1. TlI-type stannous sulfide: DFT-r2SCAN electron effective mass for density of states calculations 0.38 m_e, minimum directional electron effective mass 0.08 m_e, electron effective mass in the heaviest direction 1.01 m_e, energy separation to the next conduction band at the CBM 3.41 eV, m*$_{DOS}$,h 0.24 m_e, lowest hole effective mass in any crystal direction 0.05 m_e; vs experiment: SnS (Pnma): electron mass 0.45 m_e (density-of-states, approximate); SnS (orthorhombic, Pnma): hole mass 0.95 m_e (density-of-states)
2. GaYI (P$\bar{3}$m1): r2SCAN+rVV10 density 5.53 g/cc, energy relative to competing phases -72 meV per atom, cohesive energy 4.17 eV/atom, density of states at the Fermi level 0.21 per eV per atom
3. BeK$_2$Te$_2$ (Ibam): r2SCAN+rVV10 E$_f$ -1.0 eV/atom
4. InRbP$_2$Se$_6$ (P312): DFT-HSE06 magnetization M 0.0 μB/atom
5. ZnGeN$_2$ (zinc germanium dinitride) (P$\bar{4}$m2): DFT-HSE06 calculated energy gap 2.5 eV; vs experiment: ZnGeN2 (orthorhombic, Pna21): band gap 3.3 eV
6. half-Heusler NiZrGe (F$\bar{4}$3m): DFT-HSE06 volume 17 Å³ per atom
7. Rh$_2$RbP$_2$ (I4/mmm), wavelength: 633, thickness: 10: r2SCAN+rVV10, for the best-conducting or the mean polarisation ħω_p of the lowest plasmon (most conductive polarisation or polarisation average) 13.95 eV
8. BaSr2Br5Cl (Amm2): DFT-r2SCAN density 4.51 g/cc, energy relative to competing phases 19 meV per atom, cohesive energy 4.03 eV/atom
9. Cu$_2$La$_2$I (P$\bar{6}$m2): DFT-r2SCAN density 6.38 g/cc, energy relative to competing phases -63 meV per atom, cohesive energy 4.07 eV/atom, density of states at the Fermi level 0.62 per eV per atom
10. AgAsS$_2$ (Cmc2$_1$): DFT-r2SCAN electronic contribution to the dielectric constant 10.25
11. CoZr$_2$As$_2$ (P6$_3$/mmc): DFT-r2SCAN magnetization M 0.0 μB/atom
12. RhLaGe$_3$ (I4mm): DFT-r2SCAN density 7.69 g/cc, energy relative to competing phases -54 meV per atom, cohesive energy 5.00 eV/atom, density of states at the Fermi level 0.31 per eV per atom
13. LuCsO$_2$ (P6$_3$/mmc): DFT-r2SCAN magnetization M 0.0 μB/atom
14. Al$_3$ScO$_3$N$_2$ (P6$_3$mc): DFT-r2SCAN density 3.59 g/cc, energy relative to competing phases 34 meV per atom, cohesive energy 6.34 eV/atom
15. SnMgLu (I4/mmm): r2SCAN+rVV10 density 7.32 g/cc, energy relative to competing phases -62 meV per atom, cohesive energy 3.87 eV/atom, density of states at the Fermi level 0.29 per eV per atom
16. H2O (I41md): r2SCAN+D4 magnetization M 0.0 μB/atom